First-principles data

crystal, space group, case, theory, remark, result, experimental value
CrIn2ScO6, "R3, no. 146", -, r2SCAN, -, magnetic moment 0.30 μB/atom, -
YLi2O6I, "R-3, no. 148", "(11-20)-oriented surface, d_slab = 7.7 Å", r2SCAN, -, calculated smallest direct gap 1.351 eV, -
Y6RhZn5, Cmmm, "(010) surface, 22.2 Å film", HSE06, -, calculated Eg 0.00 eV, -
Ga2Fe3SiGe3, "Cmcm, no. 63", -, r2SCAN, -, calculated Eg 0.00 eV, -
Sc6IrTeSe, P-62c, -, PBEsol, -, V/N 20.4 Å³ per atom, -
Ca4Al6O13 (tetracalcium trialuminate), "I-43m, no. 217", -, HSE06, -, calculated largest spacing between adjacent energy levels near the Fermi level 5.558 eV; calculated ε(lowest unoccupied) − ε(highest occupied) 5.558 eV, -
Pd2Si, P4/nmm, "neutral Pd-on-Si antisite, 24-atom cell", r2SCAN, -, average outward movement of the atoms coordinating the defect site 0.140 Å; greatest distance moved by any host atom 0.354 Å, -
NiMgSi, "Pnma, no. 62", "(010)-oriented surface, d_slab = 11.9 Å", HSE06, -, mean density of states in a window of roughly ±0.2 eV centred on EF 0.299 states/eV per atom, -
Al6Ga4TiHf, "I-42m, no. 121", -, r²SCAN+D3(BJ)-ATM, -, calculated Eg 0.00 eV, -
Ca2MgSbBi, "Cmc21, no. 36", -, HSE06, -, calculated Eg 0.80 eV, -
ferroelectric lithium tantalate, "R3c, no. 161", "Re incorporated on the Li sublattice, site fraction 1/8", vdW-DF3-opt2, -, calculated largest spacing between adjacent energy levels near the Fermi level 1.778 eV; calculated ε(lowest unoccupied) − ε(highest occupied) 1.470 eV, undoped LiTaO3 (R3c): band gap 4.7 eV
BaCaAs2, P-6m2, "(11-20) surface, 14.2 Å film", HSE06, -, EA 2.69 eV, -
MoBaF6, "R-3m, no. 166", "(11-20)-oriented surface, d_slab = 3.7 Å", HSE06, -, maximum site-projected spin moment 1.274 μ_B, -
CaAlSiN3 (CASN), "P21, no. 4", "neutral He interstitial, 36-atom supercell, referenced to the pure elements", SevenNet-0+D3(BJ) (machine-learned potential), -, defect formation energy -0.31 eV, -
In3PAsSb, "P-4m2, no. 115", "neutral In vacancy defect (next to 2 As and 2 P), 24-atom supercell, referenced to the pure elements", LDA, doubtful: it includes the strain energy of another functional's geometry, defect formation energy 3.86 eV, -
Ir2SrB2, "Fddd, no. 70", "Al incorporated on the B sublattice, site fraction 1/12", r2SCAN, -, mean density of states in a window of roughly ±0.4 eV centred on EF 0.183 states/eV per atom, -
AlAuHf, "F-43m, no. 216", "neutral Al-on-Au antisite defect, supercell of 48 atoms", PBEsol, "doubtful: the moment doesn't fit the electron count, so bands are partly filled on this k-mesh", total spin moment ms of the cell 1.213 μ_B; maximum site-projected spin moment 0.065 μ_B, -
GaPtSi, "P4/nmm, no. 129", -, PET-OMat-S (machine-learned potential), -, lowest zone-center optical phonon frequency (negative if imaginary) 79.50 cm-1, -
A-gadolinium(III) oxide, -, "(0001)-oriented surface, d_slab = 11.7 Å", r2SCAN, -, EA 1.98 eV, Gd2O3 (Ia-3): electron affinity 2.5 eV
BiSnCuTe3, "P21/m, no. 11", "(100)-oriented surface, d_slab = 9.0 Å", PBEsol, -, calculated Eg 0.00 eV, -
Ba3Rh4Sn4, I-42m, "Ga substituting for Sn, 1 in 12", PET-OMat-S (machine-learned potential), -, substitutional energy 0.16 eV, -
ZnPt6La2, "P-3m1, no. 164", "(0001)-oriented surface, d_slab = 12.1 Å", BEEF-vdW, doubtful, WF 5.02 eV, -
wurtzite-stannite Cu2CdGeS4, Pmn21, "Br substituting for S (site 2 of 3), 1 in 16", HSE06, -, calculated largest spacing between adjacent energy levels near the Fermi level 0.691 eV; calculated ε(lowest unoccupied) − ε(highest occupied) 0.691 eV; total spin moment ms of the cell 1 μ_B; maximum site-projected spin moment 0.223 μ_B, "undoped Cu2CdGeS4 (wurtz-stannite, Pmn21): band gap 2.0 eV (300 K, average or recommended value)"
InRuO4, "P2/c, no. 13", "(001)-oriented surface, d_slab = 5.2 Å", HSEsol, not the ground state, ionization energy 6.57 eV, -